According to r2SCAN+rVV10, a polar orthorhombic Hf0.5Zr0.5O2(111) thin film (space group Pca2_1) with iridium (111) top and bottom electrodes shorted together (6 cation planes thick, ordered alloy, fcc Ir strained to fit the film, abrupt single-domain model, polarization counted from cubic fluorite, with 1/2 O removed for each outermost cation at its top interface, polarized away from the top interface, at the interface that the polarization points away from) (remark: not checked against measurements) has an areal density of contacts from the film's O to the electrode's Ir of 4.4 per nm², a shortest length of contacts from the film's O to the electrode's Ir of 2.08 Å, a mean length of contacts from the film's O to the electrode's Ir of 2.15 Å, an areal density of contacts from the film's Hf to the electrode's Ir of 15.5 per nm², a shortest length of contacts from the film's Hf to the electrode's Ir of 2.72 Å and a mean length of contacts from the film's Hf to the electrode's Ir of 3.17 Å.

According to r2SCAN+rVV10, an IrO2(110)/BaTiO3(001)/IrO2(110) capacitor (P4mm film, O-terminated electrodes) under short-circuit conditions (11 cation planes thick, ending in BaO, rutile IrO2 strained to fit the film, single domain, polarity named as it started, at the interface that the polarization points toward) (remark: not checked against measurements; the film didn't stay uniform, so its phase and any polarization are only the starting ones; an interface reacted) has an areal density of contacts from the film's O to the electrode's Ir of 1.3 per nm², a shortest length of contacts from the film's O to the electrode's Ir of 1.97 Å, a mean length of contacts from the film's O to the electrode's Ir of 1.97 Å, an areal density of contacts from the film's Ba to the electrode's O of 12.7 per nm², a shortest length of contacts from the film's Ba to the electrode's O of 2.55 Å and a mean length of contacts from the film's Ba to the electrode's O of 2.92 Å.